Calculated properties

r²SCAN+rVV10 gives Ag3S2SbSe2 [Pmn2_1, no. 31] a total magnetic moment per atom of 0.00 μ_B/atom.

r2SCAN predicts that the HgNi (211) surface [Pm-3m, no. 221] (non-spin-polarized) has an E_vac − EF of 4.59 eV.